{"formula": "hydroxylated α-Al2O3(1-102), with 4.1 terminal OH and 4.1 bridging OH per nm²", "case": "reaction O-H* + SiMe3(NMe2) → O-SiMe3* + HNMe2 (first ligand exchange), cell cross-section 1.22 nm² parallel to the surface", "xc": "rev-vdW-DF2//r2SCAN+rVV10", "remark": "not checked against measurements; other bonds change too", "adsorption energy before reaction (negative if bound) [eV]": -0.76, "energy of the separated products relative to the separated reactants [eV]": -0.88, "energy of the adsorbed products relative to the separated reactants, before desorption [eV]": -1.35, "desorption energy of the gaseous product [eV]": 0.46}
{"formula": "short-circuited TiB2(0001)/Hf0.5Zr0.5O2(001)/TiB2(0001) capacitor with a polar Pca2_1 film and B-terminated electrodes", "case": "8 cation planes thick, ordered alloy, AlB2-type TiB2 strained to fit the film, abrupt single-domain model, polarization counted from cubic fluorite, planes counted from the interface that the polarization points away from", "xc": "r2SCAN+rVV10", "remark": "not checked against measurements", "avg. cation Bader charge, cation plane no. 7 [e]": 2.67, "avg. cation Bader charge, cation plane no. 8 [e]": 2.48}
{"formula": "bare (110) face of molybdenum", "case": "reaction Ru(EtCp)2 → C14H17Ru* + H* (by C-H scission; Ru(EtCp)2 = bis(ethylcyclopentadienyl)ruthenium) at a full inhibitor layer of acetylacetone (enol) (bound by Hacac → C5H7O2* + ½ H2; 3.3 per nm²), less one molecule per cell,, supercell area 1.54 nm², p_gas = 10 Pa", "xc": "transition-state theory on optB88-vdW//r2SCAN+rVV10", "remark": "not checked against measurements; an unconfirmed saddle; with estimated vibrations", "Arrhenius activation energy of the reaction from the adsorbed state at 250 °C [eV]": 1.42, "log10 of the surface reaction rate constant relative to the adsorbed state, k in s⁻¹, T = 250 °C": -0.8, "log10(k_−1/s⁻¹) for the reverse step at 250 °C": 1.1, "log10 of the reaction probability at 250 °C": -10.7}
{"formula": "a free-standing (112) film of 8 cation layers cut from tetragonal (P42/nmc) Hf0.5Zr0.5O2", "case": "indexed on a 3.6 × 3.6 × 5.2 Å cell, Hf and Zr in alternate planes, at +1.5% biaxial strain, bare", "xc": "HSE06 on r2SCAN+rVV10 geometries", "remark": "not checked against measurements; it may have no barrier to the lower form; only metastable; the k-mesh can miss a band edge", "average ionization potential of the two surfaces [eV]": 6.96, "EA (average of both surfaces) [eV]": 2.01, "calculated VBM–CBM gap (counting any surface states) [eV]": 4.95}